Computed values

formula & symmetry & method & calculated smallest direct gap [eV] & bandgap calculated with spin–orbit coupling (SOC) [eV] & crystal density [g/cc] & energy relative to competing phases [meV per atom] \\
\hline
SnZn₂S₄ & I4̄2m & hybrid DFT (HSE06) & 2.89 & 2.88 & 3.90 & 36 \\